First-principles data

Crystal  Symmetry  Functional  Calculated E_gap [eV]
monoclinic LaTaO4  -  DFT-HSE06  5.06
hexagonal Ba2Zn2Sb2O  P63/mmc, no. 194  DFT-HSE06  1.05
C10H9BrO5  P-1  DFT-HSE06  3.67
C11H11N3O7  P-1  DFT-HSE06  3.87
hexagonal CuNbSe2  P63mc, no. 186  DFT-HSE06  0.27
tetragonal BaCuFeAmO5  P4mm, no. 99  r²SCAN+U  0.06
hexagonal Eu2AtBr3  P63mc, no. 186  DFT-HSE06  3.09
triclinic C10H13NaO9  P-1, no. 2  DFT-HSE06  6.69
monoclinic CrTiVTe4  Cm, no. 8  DFT-HSE06  0.13
triclinic K4V2O3(SO4)4  P-1, no. 2  DFT-HSE06  3.44
orthorhombic Cs2KMnAs2  Ibam, no. 72  DFT-HSE06  0.00
tetragonal ordered RbNaTe0.5S0.5  P4mm, no. 99  DFT-HSE06  2.85
monoclinic KTi2Se4  P2/m, no. 10  DFT-HSE06  0.44
orthorhombic FrCuPaS3  Cmcm, no. 63  DFT-HSE06  2.25
rhombohedral ordered BaTe0.5Se0.375S0.125  R-3m, no. 166  DFT-HSE06  2.37
trigonal SrNpTiO6  P-31c, no. 163  DFT-HSE06  3.62